Calculated properties

| Formula | Space group | Theory | Remark | Enthalpy of mixing ΔH_mix from the P4/nmm end members KNaO and KAgO [meV per atom] |
|---|---|---|---|---|
| K4NaAg3O4 | No. 121 | HSE | doubtful: it includes the strain energy of another functional's geometry | -2.795 |